{"compound": "lanthanum aluminum hydride (LaAlH₆)", "space_group": "R3̄m", "method": "PET-OMat-S (machine-learned potential)", "heat of formation [eV/atom]": -0.28}
{"compound": "Zr₄ZnC₂Bi", "space_group": "P6̄m2", "method": "DFT (PBEsol)", "density of states N(E) averaged over approximately EF ± 0.2 eV [states/eV per atom]": 0.588}